Calculated properties

W_6 cluster on monolayer WSe2, most stable of the structures adsorbed flat; r2SCAN+rVV10; closest W···W contact within the cluster 2.24 Å; d_min(Se_surf) 2.50 Å; Σq_Bader over the cluster atoms 1.07 e; cluster net spin magnetic moment from Hirshfeld analysis 0.5 μB; adhesion energy relative to the free cluster frozen in its supported geometry (positive = bound) 4.61 eV
4-atom W nucleus on a Rh(111) substrate, most stable of the structures adsorbed flat; DFT-PBEsol; closest W···W contact within the cluster 2.50 Å; d_min(Rh_surf) 2.48 Å; Σq_Bader over the cluster atoms 1.59 e; cluster net spin magnetic moment from Hirshfeld analysis 0.0 μB; adhesion energy relative to the free cluster frozen in its supported geometry (positive = bound) 15.36 eV
5-atom W cluster on bare WC(0001), ending in W, minimum-energy piled-up or vertical arrangement; r2SCAN+rVV10; closest W···W contact within the cluster 2.49 Å; d_min(W_surf) 2.48 Å; Σq_Bader over the cluster atoms -0.35 e; cluster net spin magnetic moment from Hirshfeld analysis 0.0 μB; adhesion energy relative to the free cluster frozen in its supported geometry (positive = bound) 17.42 eV
5-atom W nucleus on a Cu(100) substrate, minimum-energy piled-up or vertical arrangement; r2SCAN+rVV10; closest W···W contact within the cluster 2.47 Å; d_min(Cu_surf) 2.60 Å; Σq_Bader over the cluster atoms 1.02 e; cluster net spin magnetic moment from Hirshfeld analysis 0.0 μB; adhesion energy relative to the free cluster frozen in its supported geometry (positive = bound) 11.88 eV
2-atom W cluster on the bare GaN(10-10) surface, most stable of the structures adsorbed flat; r2SCAN+rVV10; closest W···W contact within the cluster 2.26 Å; d_min(N_surf) 1.99 Å; Σq_Bader over the cluster atoms 0.89 e; cluster net spin magnetic moment from Hirshfeld analysis 0.0 μB; adhesion energy relative to the free cluster frozen in its supported geometry (positive = bound) 6.33 eV
tungsten cluster (5 atoms) on SiO2 (α-cristobalite, (101) surface, 4.9 NH2 per nm²), most stable of the structures adsorbed flat; r2SCAN+rVV10 (remark: may include a change of the surface itself; the surface is metastable, as it has a lower form); closest W···W contact within the cluster 2.24 Å; d_min(N_surf) 2.25 Å; Σq_Bader over the cluster atoms 0.16 e; cluster net spin magnetic moment from Hirshfeld analysis 3.6 μB; adhesion energy relative to the free cluster frozen in its supported geometry (positive = bound) 2.89 eV
adsorbed W cluster of size n = 4 on W(110), most stable of the structures adsorbed flat; r2SCAN+rVV10; closest W···W contact within the cluster 2.56 Å; d_min(W_surf) 2.53 Å; Σq_Bader over the cluster atoms -0.37 e; cluster net spin magnetic moment from Hirshfeld analysis 0.0 μB; adhesion energy relative to the free cluster frozen in its supported geometry (positive = bound) 17.87 eV
W_6 on TiN(111):O, with O in all sites of the next N layer, most stable of the structures adsorbed flat; r2SCAN+rVV10 (remark: an idealized termination); closest W···W contact within the cluster 2.27 Å; d_min(O_surf) 1.99 Å; Σq_Bader over the cluster atoms 2.86 e; cluster net spin magnetic moment from Hirshfeld analysis 0.1 μB; adhesion energy relative to the free cluster frozen in its supported geometry (positive = bound) 9.99 eV
5-atom W nucleus on a Ti(0001) substrate, most stable of the structures adsorbed flat; DFT-PBEsol (remark: the program warned about an electronic state; the slab's magnetism may be an artefact); closest W···W contact within the cluster 2.47 Å; d_min(Ti_surf) 2.39 Å; cluster net spin magnetic moment from Hirshfeld analysis 0.0 μB; adhesion energy relative to the free cluster frozen in its supported geometry (positive = bound) 20.65 eV
W_3/h-BN monolayer, minimum-energy piled-up or vertical arrangement; r2SCAN+rVV10; closest W···W contact within the cluster 2.22 Å; d_min(N_surf) 2.31 Å; Σq_Bader over the cluster atoms 0.21 e; cluster net spin magnetic moment from Hirshfeld analysis 0.0 μB; adhesion energy relative to the free cluster frozen in its supported geometry (positive = bound) 1.09 eV
W_4 cluster on monolayer MoS2, minimum-energy piled-up or vertical arrangement; r2SCAN+rVV10; closest W···W contact within the cluster 2.26 Å; d_min(S_surf) 2.29 Å; Σq_Bader over the cluster atoms 1.62 e; cluster net spin magnetic moment from Hirshfeld analysis 0.0 μB; adhesion energy relative to the free cluster frozen in its supported geometry (positive = bound) 5.90 eV
a 2-atom W cluster on Si0.5Ge0.5(100)-(2×1), with one H on each dimer atom, lowest form found, including any reaction with the surface; r2SCAN+rVV10 (remark: it reacts with the surface, and a lower structure may well be missing); closest W···W contact within the cluster 2.40 Å; d_min(H_surf) 1.71 Å; Σq_Bader over the cluster atoms 1.91 e; cluster net spin magnetic moment from Hirshfeld analysis 0.0 μB; adhesion energy relative to the free cluster frozen in its supported geometry (positive = bound) 7.80 eV
W_6 supported on bare W2N(001) with the tetragonal β-Mo2N structure, minimum-energy piled-up or vertical arrangement; DFT-PBEsol (remark: the surface is metastable, as it has a lower form); closest W···W contact within the cluster 2.48 Å; d_min(N_surf) 2.02 Å; Σq_Bader over the cluster atoms 0.50 e; cluster net spin magnetic moment from Hirshfeld analysis 0.0 μB; adhesion energy relative to the free cluster frozen in its supported geometry (positive = bound) 21.43 eV
W_6 cluster on the clean Ta-terminated θ-TaN(0001) surface, minimum-energy piled-up or vertical arrangement; DFT-PBEsol; closest W···W contact within the cluster 2.47 Å; d_min(Ta_surf) 2.54 Å; Σq_Bader over the cluster atoms -1.74 e; cluster net spin magnetic moment from Hirshfeld analysis 0.0 μB; adhesion energy relative to the free cluster frozen in its supported geometry (positive = bound) 21.84 eV
5-atom W nucleus on an Ag(111) substrate, most stable of the structures adsorbed flat; r2SCAN+rVV10; closest W···W contact within the cluster 2.30 Å; d_min(Ag_surf) 2.77 Å; Σq_Bader over the cluster atoms 0.97 e; cluster net spin magnetic moment from Hirshfeld analysis 0.2 μB; adhesion energy relative to the free cluster frozen in its supported geometry (positive = bound) 9.04 eV
a 3-atom W cluster on bare wurtzite ZnO(10-10), lowest heaped or upright form; r2SCAN+rVV10; closest W···W contact within the cluster 2.29 Å; d_min(O_surf) 2.13 Å; Σq_Bader over the cluster atoms 1.55 e; cluster net spin magnetic moment from Hirshfeld analysis 0.3 μB; adhesion energy relative to the free cluster frozen in its supported geometry (positive = bound) 6.21 eV